V_Ga near the Al2O3/(110)-oriented In0.5Ga0.5As interface, distance 9.1 Å into In0.5Ga0.5As from interface 2, (110) lower face of In0.5Ga0.5As meeting Al2O3, site coordinated by 4 As by HSE06 (remark: one site in one model) → total spin moment in charge state -2 1 Bohr magnetons, d_min(As–As) across the vacancy, q = -2 3.53 Å, max. Hirshfeld spin per atom (As, q = -2) 0.42 Bohr magnetons
interstitial H near the interface of amorphous La2O3 on amorphous SiO2, 1.6 Å into the amorphous La2O3 from interface 2, bonded to 1 La + 1 O at charge +1, bonded to 4 La at charge -1 by HSE06 (remark: one site in one model; the H stays a proton, with its electrons on the stack's own atoms) → total spin moment in charge state 0 1 Bohr magnetons, nearest-neighbour distance of the H atom (H–O), q = 0 0.971 Å, net atomic charge on the H atom from IAO population analysis, charge state 0 0.36 e, max. Hirshfeld spin per atom (La, q = 0) 0.32 Bohr magnetons